DFT results

V2SiSb3 (P-4m2), on the lattice of Ti2SiSb3 / HSE06 / density of states within about 0.2 eV of the Fermi level: 0.343 states/eV per atom
MnFe2Ga (Fm-3m) / vdW-DF-cx (remark: not the ground state) / density of states within about 0.2 eV of the Fermi level: 0.428 states/eV per atom / mean Fermi velocity: 1.650 10⁵ m/s / spin polarisation near the Fermi level: 75.11 % / largest spin moment on one atom: 2.316 μB